{"compound": "InP", "space_group": "P6_3mc", "system": "cleavage on the (10-10) plane, wurtzite-type crystal structure", "method": "DFT (r2SCAN)", "remark": "this method missed its lab check; leaves out plastic flow and lattice trapping", "Griffith mode-I fracture toughness (lowest over the crack front's directions) [MPa m^0.5]": 0.344, "Griffith mode-I fracture toughness (highest over the crack front's directions) [MPa m^0.5]": 0.349}
{"compound": "SiO2", "space_group": "P3_121", "system": "cleavage on the (10-10) plane, low-quartz structure", "method": "DFT (r2SCAN)", "remark": "this method missed its lab check; the slab may have begun to change phase, so it may depend on the thickness; may depend on the slab's thickness; leaves out plastic flow and lattice trapping", "Griffith mode-I fracture toughness (lowest over the crack front's directions) [MPa m^0.5]": 0.389, "Griffith mode-I fracture toughness (highest over the crack front's directions) [MPa m^0.5]": 0.42}
{"compound": "WSi2", "space_group": "I4/mmm", "system": "cleavage on the (111) plane, C11b type", "method": "DFT (r2SCAN)", "remark": "this method missed its lab check; leaves out plastic flow and lattice trapping", "Griffith mode-I fracture toughness (lowest over the crack front's directions) [MPa m^0.5]": 1.54, "Griffith mode-I fracture toughness (highest over the crack front's directions) [MPa m^0.5]": 1.61}